Simulation summary

HSE06 on r²SCAN geometries gives an O atom (bonded to 2 In and 1 Zn at 1.93 to 2.25 Å) in amorphous 5:1:6 indium-gallium-zinc oxide (pristine structure from quench run 4) (remark: such values missed their lab check; a learned potential made the glass; the sign means little, as η is near 1) a ¹⁷O QCC (C_Q) of 4.30 MHz.
r²SCAN on r²SCAN+rVV10 geometries predicts that a T-phase (P42/nmc) HfO2 (100) film with 8 layers of metal ions and vacuum on both sides (indexing cell 3.6 Å × 3.6 Å × 5.2 Å, H2O uptake of 5 per 37 Å² per side) (remark: the same calculation in r2SCAN+rVV10 missed its lab check; it may have no barrier to the lower form; only metastable) has a surface energy (mean of both faces, relative to the crystal and free H2O at 0 K) of -0.82 J/m^2.
DFT-HSE06 predicts that a Si dangling bond (backed by two Ge and one O) with added O near the interface of HfO2/SiO2 on Si0.75Ge0.25(001) strained to Si (0.4-Å depth in Si0.75Ge0.25 relative to interface 4, where the lower (001) face of Si0.75Ge0.25 meets SiO2) (remark: one site in one model; one charge is only metastable; a lower structure may be missing; this method missed its lab check) has a defect transition level (+1/0) above EV of Si0.75Ge0.25 of -0.03 eV.
rev-vdW-DF2//r²SCAN+rVV10 gives the etch step (*Si)2(*SiH)GeH + H2O(g) → (*Si)2GeH(OH) + *SiH2 (H2O breaking the Ge-Si dimer bond) on Si0.5Ge0.5(100)-(2×1), with one H on each dimer atom (at a site where one Ge atom starts bonded to H at 1.54, Si at 2.40, Si at 2.41, Si at 2.44 Å, 1.22 nm² cell) (remark: r2SCAN+rVV10 missed its lab check on barriers; one random arrangement of the alloy) an intrinsic activation energy (relative to the adsorbed reactant) of 1.43 eV, a saddle-point energy relative to the separated reactants of 1.21 eV, a backward reaction barrier of 1.17 eV and a max_(i<j) (Ej − Ei) along the reaction path of 1.43 eV.
HSE06 + Boltzmann transport with a constant mean free path gives orthorhombic Ga3PdSr (space group Cmcm, no. 63) (r2SCAN-relaxed structure, c < a < b) (remark: the same calculation in r2SCAN missed its lab check; a component's sign depends on the scattering that is assumed) a low-field ordinary Hall constant at 295 K for a field applied along the a direction (positive if hole-like) of -0.118 ×10⁻¹⁰ m³/C, an ordinary low-field Hall coefficient RH for B ∥ b at 295 K (negative for electrons) of 0.471 ×10⁻¹⁰ m³/C, an ordinary Hall coefficient R0 in the low-field limit (T = 295 K, H ∥ c, negative for electrons) of -5.89 ×10⁻¹⁰ m³/C and a direction-averaged ordinary low-field Hall coefficient RH at 295 K (negative for electrons) of -1.84 ×10⁻¹⁰ m³/C.
ωB97M-V/C-PCM//B3LYP-D4 gives the reaction NH2OH + Si(OH)3(OSiF3) → SiF3(ONH2) + Si(OH)4 in aqueous solution (purely implicit solvation in pure water, undissociated molecules at 1 M) (remark: checked against only a few measurements) a ΔG_rxn at 25 °C of 21.2 kJ mol⁻¹.
scalar-relativistic CCSD(T) gives an isolated Ar⁰–Ba⁰ atom pair (lowest-energy state found, zero impact parameter, as a function of c.m. collision energy) (remark: not checked against measurements) a classical turning point at 1 eV of 2.592 Å, a classical turning point at 3 eV of 2.259 Å, a classical turning point at 10 eV of 1.893 Å, a classical turning point at 30 eV of 1.549 Å, a classical turning point at 100 eV of 1.185 Å and a classical turning point at 300 eV of 0.876 Å.
RPBE//rev-vdW-DF2 gives dissociation of adsorbed TaI4 into TaI3* and I* on Si-terminated TaSi2(10-12) a forward barrier Ea,fwd, referenced to the adsorbed reactant of 0.00 eV.
DFT-r2SCAN gives cubic niobium nitride (space group Fm-3m, no. 225) (fully relaxed (110)[1-10] shear deformation) (remark: in r2SCAN the structure is unstable, or nearly so, even before it's strained) a normal strain εn across the shear plane at γ = 21% of 10.1 %.
PW6B95-D3(BJ)//ωB97X-D3(BJ) predicts that gaseous Mo(OH)2Br2 (remark: the singlet is spin-contaminated, so the true gap may be twice this) has a singlet–triplet energy difference (singlet minus triplet) of 32.8 kJ mol⁻¹.
rev-vdW-DF2 gives the reaction CH2CH* → CH2C* + H* on N-terminated ε-TaN(10-11) (remark: not checked against measurements) a ΔE_rxn (species adsorbed separately) of -0.39 eV.
collision-limit rate theory on PBE0-D3(BJ)//ωB97X-D3(BJ) gives the bimolecular gas-phase exchange Al(CH3)2Cl + BH3 → AlH(CH3)2 + BH2Cl (remark: not checked against measurements; no saddle was found, and the real rate may be far lower) a log10 of the upper-bound bimolecular rate constant in cm³/(molecule·s) at 100 °C (high-pressure limit) of -18.4, a log10 of the upper-bound bimolecular rate constant in cm³/(molecule·s) at 200 °C (high-pressure limit) of -16.3, a log10 of the upper-bound bimolecular rate constant in cm³/(molecule·s) at 300 °C (high-pressure limit) of -14.9 and a log10 of the upper-bound bimolecular rate constant in cm³/(molecule·s) at 400 °C (high-pressure limit) of -13.9.
r²SCAN+rVV10 gives the reaction H* + H* → H2(g) (recombinative desorption) at facing atoms of two dimer rows (Si-H and Si-H) on otherwise bare Si(001)-(2×1) (2.36 nm² supercell) (remark: not checked against measurements; a bare dimer is flat rather than buckled in some state; a state with two lone dangling bonds may have a lower, spin-polarized form) an energy change of reaction, final state = separated products of 1.91 eV.
DFT-r2SCAN gives a Zn atom (bonded to 4 O at 1.91 to 2.08 Å) in amorphous InGaZnO4 with a low mass density of 5.24 g cm⁻³ (pristine structure from quench run 1) (remark: such values missed their lab check; a learned potential made the glass) a nuclear quadrupole coupling constant C_Q of ⁶⁷Zn of 24.5 MHz and an EFG tensor asymmetry of 0.27.
r²SCAN-D4//ωB97X-D3(BJ) gives the gas-phase dissociative electron attachment e⁻ + SnHEt → SnEt⁻ + H (remark: not checked against measurements) a thermodynamic threshold energy at 0 K of 1.44 eV.
DFT-r2SCAN gives AlB2-type ZrB2 (space group P6/mmm) (r2SCAN structure) a G/A (ballistic) across (0001) of 0.307 ×10¹⁵ S/m², a G/A (ballistic) across (10-10) of 0.330 ×10¹⁵ S/m², a G/A (ballistic) across (11-20) of 0.332 ×10¹⁵ S/m² and a G/A (ballistic) across (10-11) of 0.329 ×10¹⁵ S/m².
DFT-PBEsol predicts that Hf0.5Zr0.5O2:Mg (3.12 cat%) in the monoclinic P21/c phase with compensating V_O on 1.56% of sites (epitaxial constraint: polar phase (111), biaxial strain 0%, orientation of lowest energy for this phase, 1 SQS, Zr16Hf15MgO63) (remark: not checked against measurements; the monoclinic phase is strongly distorted) has an energy relative to the polar orthorhombic Pca2_1 film of 37.3 meV per formula unit.
ωB97M-V//ωB97X-D3(BJ) gives the gas-phase dissociative ionization e⁻ + BEt2Cl → BEt2 + Cl⁺ + 2 e⁻ (remark: not checked against measurements) a thermodynamic threshold energy at 0 K of 18.43 eV.
ωB97M-V//ωB97X-D3(BJ) predicts that electron-impact ion-pair formation from gas-phase MoI3 giving MoI2⁺ and I⁻ (remark: not checked against measurements) has a thermodynamic threshold energy at 0 K of 7.78 eV.
RPBE on r²SCAN geometries predicts that Ag migration by the vacancy mechanism in Rh (space group Fm-3m) (on Rh's site, paired with a vacancy of Rh) (remark: not checked against measurements) has a migration energy for three-dimensional diffusion of 1.70 eV, a peak energy of the highest impurity–vacancy exchange step, measured from the most strongly bound impurity–vacancy pair of 0.98 eV and a solute–vacancy binding energy (positive = attractive) of 0.21 eV.
r²SCAN-D4//ωB97X-D3(BJ) gives the gas-phase dissociative ionization e⁻ + PFBr2 → PBr2 + F⁺ + 2 e⁻ (remark: not checked against measurements) a thermodynamic threshold energy at 0 K of 22.33 eV.
DFT-PBEsol gives the band of the scissor of NH2 bonded to Hf and Si (3 modes per cell) at the reacting site before the step N-HfCl3* + NH3 → N-HfCl2(NH2)* + HCl (earlier: HfCl4 binds at N-H and loses Cl as HCl) on β-Si3N4(0001) with surface densities of 6.0 nm⁻² for NH2 and 6.0 nm⁻² for NH (1.5 nm² surface cell) (remark: not checked against measurements) an infrared intensity per cell for polarization perpendicular to the surface of 26 km/mol.
r²SCAN+rVV10 gives a free-standing (101) film of 8 cation layers cut from polar orthorhombic (Pca21) ZrO2 (polar axis c, with 1 × (OH⁻ added on the positive face and H⁺ added on the negative face) per 37 Å² cell) (remark: not checked against measurements) a cation interlayer relaxation Δd_7,8 vs. bulk (counted from the P+ surface) of -10.4 %.
scalar-relativistic r²SCAN gives an isolated Fe⁰–As⁰ atom pair (unrestricted formalism, lowest electronic state obtained) a Nα − Nβ at R = 2 Å of 5.